Computed values

| Compound | Method | Lowest optical phonon frequency at Γ (imaginary shown as negative) [cm^-1] |
|---|---|---|
| lithium niobate-type magnesium titanate | SevenNet-0 (machine-learned potential) | 217.7 |